Relaxed structures from a DFT study of these cases:
- rutile TiO2 with 1 Ga for Ti and 1 interstitial Li in 16 formula units; lowest arrangement found, stress-free
- anatase TiO2 with 1 Ga for Ti and 1 interstitial Li in 16 formula units; lowest arrangement found, stress-free

They can include metastable forms, forms that only their symmetry keeps from distorting, and reference structures, such as a clean host or a free molecule. Many lattices were held, and may come from another functional. Learned potentials proposed many of the starting structures, and made any amorphous part.

A crystal, started in the rutile structure (1 Ga, 1 Li, 32 O and 15 Ti atoms), loosely relaxed in PBEsol with the lattice free:
49
Lattice="4.6458 4.5799 5.8736 4.6402 4.5809 -5.87 -4.6605 4.5955 -5.8744" pbc="T T T"
O 0.883 8.247 -10.328
O -1.422 7.773 -8.807
Ti 0.052 8.971 -8.801
O 1.498 10.478 -8.777
Ti 2.378 6.897 -7.307
O 0.881 8.236 -7.29
Ti 2.379 11.38 -7.32
O 1.469 5.939 -5.881
O -3.239 5.973 -5.896
O 3.207 7.797 -5.862
O 1.434 10.572 -5.88
Ti 4.605 4.706 -5.803
O 3.762 10.118 -4.455
O 0.883 3.671 -4.396
O -0.853 5.497 -4.432
Ga -2.284 6.862 -4.411
Ti 2.209 6.963 -4.395
O 0.849 8.266 -4.428
O 3.825 5.551 -4.327
O 5.461 8.229 -4.329
Ti -0.067 4.653 -2.981
O -1.441 3.234 -2.936
O 1.423 5.969 -2.94
Li 4.652 6.896 -2.902
O 3.11 7.863 -2.94
Ti -0.077 9.106 -2.934
Ti 4.614 9.429 -2.942
O 1.436 10.551 -2.942
O 6.067 10.601 -2.937
Ti 2.223 2.27 -1.499
O 0.884 3.668 -1.476
O 3.817 5.541 -1.544
Ti 2.199 6.945 -1.475
O 5.463 8.226 -1.544
O 0.86 8.262 -1.454
O -0.855 5.51 -1.45
O 3.759 10.123 -1.422
Ti 4.482 4.588 -0.052
Ti 4.714 9.123 -0.054
O 3.188 3.269 -0.019
Ti 0.101 4.505 0.038
O 1.469 5.94 0.011
O 3.21 7.791 -0.017
O 7.834 7.829 0.005
Ti 2.394 6.904 1.433
Ti 6.927 6.891 1.422
O 3.765 5.528 1.484
O 3.242 3.23 2.955
O 3.764 5.526 4.395

A crystal, started in the rutile structure (GaLiTi15O32), loosely relaxed in PBEsol with the lattice free:
{"group": "Cm", "cell": {"a": 13.036, "b": 11.735, "c": 9.171, "beta": 134.47}, "sites": [["Ga", "2a", 0.4976, 0, 0.0217], ["Li", "2a", 0.4942, 0, 0.7516], ["O", "2a", 0.1486, 0, 0.505], ["O", "2a", 0.1493, 0.5, 0.5003], ["O", "2a", 0.1511, 0, 0.0078], ["O", "2a", 0.1608, 0.5, 0.0215], ["O", "2a", 0.3313, 0, 0.4794], ["O", "2a", 0.3401, 0, 0.001], ["O", "2a", 0.3411, 0.5, 0.4942], ["O", "2a", 0.3428, 0.5, 0.9977], ["O", "4b", 0.0848, 0.3817, 0.6937], ["O", "4b", 0.0889, 0.1268, 0.194], ["O", "4b", 0.0902, 0.124, 0.697], ["O", "4b", 0.0929, 0.37, 0.2019], ["O", "4b", 0.1509, 0.251, 0.0045], ["O", "4b", 0.1533, 0.2504, 0.513], ["O", "4b", 0.3382, 0.2491, 0.9895], ["O", "4b", 0.3419, 0.2489, 0.4975], ["O", "4b", 0.4012, 0.1294, 0.3044], ["O", "4b", 0.4015, 0.3758, 0.8056], ["O", "4b", 0.4036, 0.3734, 0.3092], ["O", "4b", 0.4056, 0.121, 0.8036], ["Ti", "2a", 0.4933, 0, 0.4722], ["Ti", "2a", 0.4938, 0.5, 0.4977], ["Ti", "2a", 0.4958, 0.5, 0.999], ["Ti", "4b", 0.006, 0.255, 0.5197], ["Ti", "4b", 0.2348, 0.1247, 0.4834], ["Ti", "4b", 0.242, 0.3726, 0.4853], ["Ti", "4b", 0.2432, 0.1258, 0.9964], ["Ti", "4b", 0.2571, 0.3749, 0.0195], ["Ti", "4b", 0.4854, 0.2474, 0.977]]}

A crystal, started in the rutile structure (GaLiTi15O32), relaxed in PBEsol with the lattice free:
{"group": "Cm", "cell": {"a": 13.029, "b": 11.746, "c": 9.187, "beta": 134.4}, "sites": [["Ga", "2a", 0.1286, 0, 0.0017], ["Li", "2a", 0.1306, 0.5, 0.2497], ["O", "2a", 0.2806, 0.5, 0.996], ["O", "2a", 0.282, 0, 0.0038], ["O", "2a", 0.2823, 0, 0.5053], ["O", "2a", 0.2932, 0.5, 0.5219], ["O", "2a", 0.4632, 0, 0.9795], ["O", "2a", 0.4727, 0.5, 0.9945], ["O", "2a", 0.4748, 0, 0.5016], ["O", "2a", 0.4766, 0.5, 0.4989], ["O", "4b", 0.0324, 0.3702, 0.8012], ["O", "4b", 0.0331, 0.124, 0.3039], ["O", "4b", 0.0355, 0.1279, 0.8071], ["O", "4b", 0.0397, 0.3816, 0.3085], ["O", "4b", 0.2151, 0.3824, 0.1885], ["O", "4b", 0.2208, 0.1266, 0.6917], ["O", "4b", 0.2233, 0.3708, 0.6973], ["O", "4b", 0.2238, 0.1266, 0.1982], ["O", "4b", 0.2819, 0.2512, 0.503], ["O", "4b", 0.2863, 0.2508, 0.0114], ["O", "4b", 0.4709, 0.2493, 0.4886], ["O", "4b", 0.4739, 0.249, 0.9971], ["Ti", "2a", 0.1229, 0.5, 0.9651], ["Ti", "2a", 0.1278, 0, 0.5021], ["Ti", "2a", 0.1307, 0.5, 0.5291], ["Ti", "4b", 0.1174, 0.2552, 0.4818], ["Ti", "4b", 0.138, 0.2584, 0.0181], ["Ti", "4b", 0.3638, 0.1238, 0.9802], ["Ti", "4b", 0.3653, 0.1278, 0.4841], ["Ti", "4b", 0.3865, 0.3728, 0.0044], ["Ti", "4b", 0.3961, 0.3752, 0.5321]]}

A crystal, started in the rutile structure (GaLiTi15O32), relaxed in r2SCAN+rVV10 with the lattice free:
{"group": "Cm", "cell": {"a": 13.005, "b": 11.783, "c": 9.16, "beta": 134.41}, "sites": [["Ga", "2a", 0.1282, 0, 0.0009], ["Li", "2a", 0.1306, 0.5, 0.2494], ["O", "2a", 0.2812, 0.5, 0.9972], ["O", "2a", 0.2817, 0, 0.0041], ["O", "2a", 0.2825, 0, 0.5061], ["O", "2a", 0.2927, 0.5, 0.5217], ["O", "2a", 0.4631, 0, 0.9793], ["O", "2a", 0.4726, 0.5, 0.9935], ["O", "2a", 0.4743, 0, 0.5002], ["O", "2a", 0.4762, 0.5, 0.498], ["O", "4b", 0.0326, 0.3707, 0.8008], ["O", "4b", 0.0335, 0.1241, 0.3037], ["O", "4b", 0.0356, 0.1278, 0.8067], ["O", "4b", 0.0394, 0.3814, 0.3072], ["O", "4b", 0.2152, 0.382, 0.1896], ["O", "4b", 0.2203, 0.1267, 0.692], ["O", "4b", 0.2229, 0.3712, 0.6973], ["O", "4b", 0.2233, 0.1262, 0.198], ["O", "4b", 0.282, 0.2511, 0.5036], ["O", "4b", 0.2865, 0.2508, 0.0122], ["O", "4b", 0.4704, 0.2493, 0.4876], ["O", "4b", 0.4735, 0.249, 0.9961], ["Ti", "2a", 0.1229, 0.5, 0.9659], ["Ti", "2a", 0.129, 0, 0.5034], ["Ti", "2a", 0.1309, 0.5, 0.5285], ["Ti", "4b", 0.1184, 0.2547, 0.4829], ["Ti", "4b", 0.1375, 0.2577, 0.0177], ["Ti", "4b", 0.3649, 0.1238, 0.983], ["Ti", "4b", 0.3661, 0.1277, 0.4849], ["Ti", "4b", 0.3866, 0.3731, 0.0044], ["Ti", "4b", 0.3953, 0.3753, 0.5302]]}

A crystal, started in the rutile structure (GaLiTi15O32), relaxed in LDA with the lattice free:
{"group": "Cm", "cell": {"a": 12.907, "b": 11.665, "c": 9.082, "beta": 134.45}, "sites": [["Ga", "2a", 0.1274, 0, 0.9992], ["Li", "2a", 0.1304, 0.5, 0.2494], ["O", "2a", 0.2807, 0.5, 0.9967], ["O", "2a", 0.2818, 0, 0.004], ["O", "2a", 0.283, 0, 0.5073], ["O", "2a", 0.2923, 0.5, 0.5225], ["O", "2a", 0.4633, 0, 0.9782], ["O", "2a", 0.4721, 0.5, 0.9922], ["O", "2a", 0.4745, 0, 0.5003], ["O", "2a", 0.4759, 0.5, 0.4977], ["O", "4b", 0.0325, 0.37, 0.8005], ["O", "4b", 0.0332, 0.1234, 0.3034], ["O", "4b", 0.0352, 0.1286, 0.8059], ["O", "4b", 0.0391, 0.3821, 0.3059], ["O", "4b", 0.2154, 0.3827, 0.1907], ["O", "4b", 0.2206, 0.1275, 0.6922], ["O", "4b", 0.2227, 0.3704, 0.6973], ["O", "4b", 0.2233, 0.1259, 0.198], ["O", "4b", 0.2812, 0.2511, 0.5027], ["O", "4b", 0.2867, 0.2508, 0.0128], ["O", "4b", 0.47, 0.2493, 0.4866], ["O", "4b", 0.474, 0.2489, 0.9966], ["Ti", "2a", 0.1222, 0.5, 0.9665], ["Ti", "2a", 0.1304, 0, 0.506], ["Ti", "2a", 0.1321, 0.5, 0.5285], ["Ti", "4b", 0.1189, 0.2537, 0.4832], ["Ti", "4b", 0.1373, 0.257, 0.0177], ["Ti", "4b", 0.3669, 0.1242, 0.9864], ["Ti", "4b", 0.3672, 0.1273, 0.486], ["Ti", "4b", 0.386, 0.3734, 0.0042], ["Ti", "4b", 0.3939, 0.3751, 0.5273]]}
